Calculated properties

Task: estimate the r2SCAN meta-GGA result for the O-site N dopant in a-InGaZnO$_{4}$ (270 K/ps quench) (fourfold O site in the pristine host, with Ga at 1.88 Å, In at 2.08 and 2.36 Å, and Zn at 2.28 Å) (remark: a learned potential made the glass; not checked against measurements, and a related check on crystals missed; the RPA puts such levels lower in energy; one site in one model; includes a lasting rearrangement of the glass).
Answer: E$_{CBM}$ - E(+1/-1) 0.98 eV